gas-phase ion-pair formation e⁻ + nHexNH2 → CH3CH2CH2CH2CH2CHNH2⁺ + H⁻ + e⁻, parent molecule: hexylamine by ωB97M-V//ωB97X-D3(BJ) (remark: not checked against measurements) -> thermochemical threshold energy at 0 K 8.52 eV
gas-phase reaction MoBr4 → MoBr3 + Br by PBE0-D3(BJ) -> Mo-Br distance to the leaving ligand in the reactant 2.370 Å, total Wiberg-Mayer bond order to the leaving ligand 1.05, relaxed force constant of the bond that breaks 237 N/m, Bader charge on the leaving ligand in the reactant -0.40 e, electronic dissociation energy to unrelaxed fragments 319 kJ/mol
wurtzite GaN with La on 8.33% of the cation sites, (0001) film at 0% biaxial strain, one quasi-random Ga44La4N48 cell, single domain by r²SCAN+rVV10 (remark: not checked against measurements) -> elastic constant C11 305 GPa, elastic constant C12 132 GPa, elastic constant C13 104 GPa, elastic constant C33 337 GPa, elastic constant C44 80 GPa
4H-silicon carbide [P6_3mc, No. 186], fluorine interstitial, polytype 4H, total charge Q = -1 by r²SCAN (remark: such values missed their lab check; the frozen core may make Si's shifts 10 to 20% too large) -> initial-state Si 2p binding-energy shift from the perfect crystal (mean over 3 atoms 1.9 Å from the defect's centre) -0.20 eV, initial-state Si 2p binding-energy shift from the perfect crystal (mean over 3 atoms 2.6 Å from the defect's centre) -0.33 eV, initial-state Si 2p binding-energy shift from the perfect crystal (mean over 3 atoms 3.6 Å from the defect's centre) -0.48 eV, initial-state Si 2p binding-energy shift from the perfect crystal (mean over 2 atoms 4.1 Å from the defect's centre) -0.55 eV
Cu (copper) [Fm-3m, No. 225], vacancy-trapped helium, 1 bar He, equilibrium vacancies, compound phases excluded by RPBE on rescaled r²SCAN geometries (remark: not checked against measurements) -> log10 of the solubility in He atoms per host atom (100 °C) -40.5, log10 of the solubility in He atoms per host atom (400 °C) -25.1, log10 of the solubility in He atoms per host atom (800 °C) -17.9
clean Si(001)-(2×1) with a top layer of Ge, reaction In (adatom) + Ge (top layer) → In (top layer) + Ge (adatom) (an adatom's exchange into the top layer), surface cell area 2.36 nm² by transition-state theory on rev-vdW-DF2//r²SCAN+rVV10 (remark: not checked against measurements; its electronic state is in doubt) -> log10 of the rate constant of crossing the barrier in s⁻¹ (400 °C) 2.3, log10 of the rate constant of crossing the barrier in s⁻¹ (600 °C) 4.7, log10 of the rate constant of crossing the barrier in s⁻¹ (800 °C) 6.2, log10 of the rate constant of crossing the barrier in s⁻¹ (1000 °C) 7.2
rutile TiO2 with 1 Mg for Ti and 1 O vacancy in 8 formula units, lowest arrangement found, (001) film at +2% biaxial strain, space group P1, the ideal rutile cell's axes a ≤ b by GGA-PBEsol (remark: not checked against measurements) -> lattice constant a 4.702 Å, lattice constant b 4.702 Å, lattice constant c 2.938 Å, volume per formula unit 32.47 Å³, largest deviation of a cell angle from 90° 1.6 degrees
an O vacancy near the interface of Si4O5N2 on Si(001), 4.7 Å into the amorphous Si4O5N2 from interface 1, total charge +1, reaction: among the atoms of Si-H-Si, a step that breaks Si-H and forms N-H by HSE (remark: one path at one site in one model; a more direct path may be much lower; the products have a lower arrangement; not checked against measurements) -> reverse barrier 1.14 eV
AlN (aluminum nitride) [P6_3mc, No. 186], ordered alloy with Ga substituting for 1 of 8 Al atoms, wurtzite-type, uncharged Al7GaN8 cell in space group P3m1, under pure shear stress along [-12-10] on (10-10), remaining stresses relaxed by r²SCAN -> distance between the Al-N neighbours that the load stretches most (at 0% shear strain) 1.880 Å, distance between the Al-N neighbours that the load stretches most (at 1.4% shear strain) 1.883 Å, distance between the Al-N neighbours that the load stretches most (at 3.5% shear strain) 1.888 Å, distance between the Al-N neighbours that the load stretches most (at 7% shear strain) 1.895 Å, distance between the Al-N neighbours that the load stretches most (at 10.5% shear strain) 1.903 Å, distance between the Al-N neighbours that the load stretches most (at 14% shear strain) 1.911 Å
Mn at the (11-23)[1-100] symmetric tilt grain boundary in hcp Ru, substituting for Ru, 3.63 solute atoms per nm² by LDA -> magnetic moment of the Mn solute 2.84 μB
loss of NH2 from IrF(NH2) to give IrF in the gas phase by B2GP-PLYP-D3(BJ)//ωB97X-D3(BJ) (remark: not checked against measurements; includes a large, rough spin-orbit shift; a ground state's spin is unsure; spin-contaminated) -> bond dissociation energy at 0 K 3.73 eV
gas-phase reaction ZnH(SMe) → ZnH + SMe by ωB97M-V//PBE0-D3(BJ) (remark: not checked against measurements) -> bond dissociation enthalpy at 298 K 327.5 kJ/mol, Gibbs energy of reaction at 298 K and 1 bar 287 kJ/mol, Gibbs energy of reaction at 500 K and 1 bar 258 kJ/mol, Gibbs energy of reaction at 700 K and 1 bar 230 kJ/mol
HCl-exposed β-Si3N4(0001) with 6.0 NH2/nm² and 6.0 NH/nm², after 5.3 HCl/nm² had adsorbed, surface unit cell of 1.50 nm² by r²SCAN+rVV10 -> shift of the vacuum level from the unmodified surface (against the potential deep in the slab) 1.45 eV
Si (silicon), platinum substitutional, charge -1, spin 1/2, about C1 symmetry, nucleus: Si with 1 Pt at 2.34 Å and 3 Si at 2.34 to 2.38 Å, 2.34 Å from the atom with the most spin by HSE (remark: not the lowest state that a search found; the ground state is unsure) -> net spin on the atom (in its Voronoi cell) 0.177 electrons, net s spin on the atom (in its PAW sphere) 0.015 electrons, net p spin on the atom (in its PAW sphere) 0.059 electrons, net d spin on the atom (in its PAW sphere) 0.001 electrons
glassy InGaZnO4, one He atom, transition state at the bottleneck of one cell, in a ring of 2 Ga, 2 Zn and 4 O atoms, centered 1.26 Å from the nearest atom of the unperturbed glass, shortest contact He–O 2.07 Å by r²SCAN+rVV10 (remark: a learned potential made the glass; bonds of the glass change; the energy may include a settling of the glass) -> Bader charge of He -0.04 e, largest displacement of an atom of the glass 1.74 Å, strain energy of the glass 0.83 eV
methyl-terminated OSG (SiCOH) with Me/Si ≈ 0.67 (Si27C18O45H54 cell), reaction Si-O + H2O → Si-OH + H-O of one molecule with one Si-O bond, at one 1.64 Å bond selected for a low product energy, attacked Si coordinated by 3 O and 1 C, leaving O by 2 Si, Si–O–Si angle 140° by r²SCAN on r²SCAN+rVV10 geometries (remark: barely checked against measurements; the glass is a bond-switching model; probably about 0.2 eV too low, to judge by coupled cluster on molecules) -> transition-state energy (relative to the free gas and the empty glass) 1.45 eV, activation barrier (from the molecule's lowest state beside the bond) 1.69 eV
non-crystalline Ga2O3, Ga atom (with a share of the trapped electrons; neighbours O at 1.98, 1.99 and 2.20 Å; nearest metal Ga at 2.96 Å; 1.98 Å from the defect) at interstitial H (charge -1; as a hydroxyl; nearest metals Ga at 2.0 Å, Ga at 2.5 Å, Ga at 2.5 Å, Ga at 3.1 Å and Ga at 3.7 Å) by r²SCAN (remark: such values missed their lab check; a learned potential made the glass; metals trap two of the electrons, and in HSE06 such forms are almost never as stable as charge +1) -> quadrupole coupling C_Q of ⁷¹Ga 32.9 MHz, field-gradient asymmetry η 0.80
aqueous Si–O hydrolysis (cluster: Si(OH)3-OSiH3, model for: SiO2, reagent: H2O, assisting species: H3PO4), 3 additional explicit water molecules, 1 M etchant, associative mechanism by r²SCAN-D4/SMD//B3LYP-D4 (remark: this method missed its lab check) -> Gibbs energy of the product complex relative to the separated reactants (25 °C) 14.0 kJ/mol
GaAs (gallium arsenide) [F-43m, No. 216], ordered alloy with Sb substituting for 1 of 8 As atoms, F-43m Ga8As7Sb cell, zero net charge, (111)[11-2] shear deformation with all other strains free to relax by r²SCAN -> true shear stress (at 42% shear strain) 5.68 GPa, true shear stress (at 45.5% shear strain) 5.16 GPa
InP (indium phosphide), silicon-on-indium substitution paired with antisite phosphorus on the indium sublattice, charge +1, Cs symmetry, local vibrational mode: the 6th highest of 10 found about its light atoms, in a phonon gap by r²SCAN (remark: its lab check passed, but had no case like this; the defect has a further local mode, which wasn't calculated; further local modes may be missing) -> isotope shift of the harmonic wavenumber (³⁰Si in place of ²⁸Si at the defect's Si) -1.2 cm-1
TiCl4 + SiH2Cl2 → TiHCl3 + SiHCl3 (gas-phase ligand exchange) by transition-state theory with Eckart tunneling on PW6B95-D3(BJ)//ωB97X-D3(BJ) (remark: not checked against measurements; part of the path wasn't followed, so the barrier may be higher) -> log10 of the rate constant in cm³ molecule⁻¹ s⁻¹ (100 °C, high-pressure limit) -29.2, log10 of the rate constant in cm³ molecule⁻¹ s⁻¹ (200 °C, high-pressure limit) -26.1, log10 of the rate constant in cm³ molecule⁻¹ s⁻¹ (300 °C, high-pressure limit) -24.1, log10 of the rate constant in cm³ molecule⁻¹ s⁻¹ (400 °C, high-pressure limit) -22.7
gas-phase reaction HfCpCl3 + cyclo[OSiH2OSiH2OSiH2] → Hf(OSiH2OSiH2OSiH2Cl)CpCl2, second reactant: a molecular model of a siloxane ring of three Si; surface modeled: silica by ωB97M-V//ωB97X-D3(BJ) (remark: not checked against measurements) -> reaction enthalpy at 298 K -20.9 kJ/mol, Gibbs energy of reaction at 100 °C and 1 bar 42.6 kJ/mol, Gibbs energy of reaction at 200 °C and 1 bar 61.1 kJ/mol, Gibbs energy of reaction at 300 °C and 1 bar 79.5 kJ/mol, Gibbs energy of reaction at 400 °C and 1 bar 98.0 kJ/mol
aqueous cleavage of the Si-Si bond of SiH3-SiH3 (a cluster model of silicon) by water (helped by H3PO4), extra explicit H2O: 3, etchant: 1 mol/L, pathway: direct, no adduct by r²SCAN-D4/SMD//B3LYP-D4 (remark: this method missed its lab check) -> Gibbs energy barrier at 25 °C (largest rise from the reactants or any minimum reached first) 138.4 kJ/mol, log10 of the Eyring rate per bond in s⁻¹ (25 °C, 1 mol/L of etchant) -11.5
cubic yttrium oxide [Ia-3, No. 206], fluorine-on-oxygen substitution, global-minimum configuration found for each charge state by HSE (remark: not checked against measurements) -> transition level above valence band (+1/-1) 5.10 eV, pressure coefficient of the transition level's height above the valence band (+1/-1) 16 meV/GPa, pressure coefficient of the transition level's depth below the conduction band (+1/-1) 13 meV/GPa